Calculated properties

* dissociation of adsorbed H<sub>2</sub> into 2 adsorbed H on Rh(211) precovered with 2.2 hexafluoroacetylacetonate per nm², 1.78 nm² cell, hfac: hexafluoroacetylacetonate: optB88-vdW//rev-vdW-DF2 (remark: the same calculation in rev-vdW-DF2 missed its lab check on clean surfaces' barriers; the layer rearranges into a lower form than its reference; the search may have missed a lower arrangement of the layer) E<sub>a</sub> of the reverse step, with the products adsorbed apart as the reference 0.61 eV